defect chalcopyrite ZnGa2Te4 [I-4] was studied in SOGGA (remark: doubtful: it includes the strain energy of another functional's geometry), where its formation energy equals -0.28 eV/atom. Within HSE, ordered HfTa1.5Nb0.5N3 [#187] (remark: doubtful: it includes the strain energy of another functional's geometry) is found to have a formation energy of -1.35 eV/atom. Cl6HfLi2 [#148] was studied in SG4 (remark: doubtful: it includes the strain energy of another functional's geometry), where its formation energy equals -1.81 eV/atom. As3Sr [#12] was studied in r2SCAN+rVV10+SOC (remark: doubtful: it includes the strain energy of another functional's geometry), where its formation energy equals -0.75 eV/atom. HfInS [#129] was studied in r2SCAN-L (remark: doubtful: it includes the strain energy of another functional's geometry), where its formation energy equals -0.77 eV/atom. SnGeO3 [R3m] was studied in r²SCAN, where its formation energy equals -1.41 eV/atom. Mg5TiAl2 [C222] was studied in HSE, where its formation energy equals 0.02 eV/atom. Ag2CaSn [#225] was studied in GGA-PBEsol, where its formation energy equals -0.37 eV/atom. Within r²SCAN, La3S2Se [#164] is found to have a formation energy of -2.39 eV/atom. Within MS2, GeScSe3 [#148] (remark: doubtful: it includes the strain energy of another functional's geometry) is found to have a formation energy of -1.05 eV/atom. La2Li3Ru [#166] was studied in r²SCAN, where its formation energy equals 0.00 eV/atom. AlBIn4Ir4 [#12] was studied in MACE-MPA-0 (machine-learned potential), where its formation energy equals -0.30 eV/atom. Within SCAN, Al2B3P5 [#44] (remark: doubtful: it includes the strain energy of another functional's geometry) is found to have a formation energy of -0.40 eV/atom. Within rMS-RPBEl, LaRu2B2 [I4/mmm] is found to have a formation energy of -0.44 eV/atom. As4CaZn5 [#164] was studied in LAK (remark: doubtful: it includes the strain energy of another functional's geometry), where its formation energy equals -0.41 eV/atom. Within SevenNet-l3i5 (machine-learned potential), MgSe5Sn4 [#12] is found to have a formation energy of -0.57 eV/atom. Within GGA-PBEsol, ordered PdGe0.2Si0.8 [#123] is found to have a formation energy of -0.37 eV/atom. AgAuInPd [#119] was studied in RPA@r2SCAN, where its formation energy equals -0.31 eV/atom. Ta2V2C3 [R3m] was studied in r²SCAN, where its formation energy equals -0.59 eV/atom. Within optB86b-vdW, O3Sn2Zn [#11] (remark: doubtful: it includes the strain energy of another functional's geometry) is found to have a formation energy of -1.32 eV/atom. Within MACE-MPA-0 (machine-learned potential), ordered Mg0.25Cd0.5Zn0.25Se [#160] is found to have a formation energy of -0.80 eV/atom. Within vdW-DF-cx, Ba2Zn3 [#164] is found to have a formation energy of -0.08 eV/atom. Within r²SCAN, CaF6Ge [#225] is found to have a formation energy of -3.29 eV/atom. ordered Hf0.5Zr0.5PS [#44] was studied in GGA-PBEsol, where its formation energy equals -1.39 eV/atom.